Computed values

compound & space group & case & theory & remark & mean density of states in a window of roughly ±0.4 eV centred on E$_{F}$ [states/eV per atom] \\
\hline
monoclinic SrPtPd$_{2}$As & C2/m & La$_{\mathrm{Sr}}$ defect, site fraction 1/6 & r2SCAN+SOC & - & 0.448 \\
monoclinic Sc$_{9}$Ni$_{3}$PtAu$_{5}$ & Cm & near pair & HSEsol & doubtful: the cells may differ in a second way, such as a distortion that only some of them made, so their differences needn't come from the stated change & 0.513 \\
tetragonal W$_{2}$MoGe$_{2}$Si$_{4}$ & I4mm & neutral W$_{\mathrm{Ge}}$ defect (next to 4 Mo, 5 Si and 1 W), 36-atom simulation cell & r²SCAN & - & 0.242 \\
2H-NbS2 & P63/mmc & Ge substituting for Nb, 1 in 8 & r2SCAN+D3(BJ) & doubtful: the cells may differ in a second way, such as a distortion that only some of them made, so their differences needn't come from the stated change & 0.559 \\
D019 WIr3 & P63/mmc & Ag substituting for W, 1 in 6 & r²SCAN & - & 0.530 \\
hexagonal Mg$_{2}$NiSi & P6$_{3}$/mmc & (10$\bar{1}$0) surface, slab thickness = 10.6 Å & r2SCAN+rVV10 & - & 0.333 \\
hexagonal HfN & P6$_{3}$/mmc & Cl$_{\mathrm{N}}$ defect, site fraction 1/16 & r2SCAN+SOC & - & 0.220 \\
hexagonal V$_{2}$W & P6$_{3}$/mmc & neutral v$_{\mathrm{V}}$ defect (site 2 of 2), 36-atom simulation cell & r2SCAN+D3(BJ) & - & 0.762 \\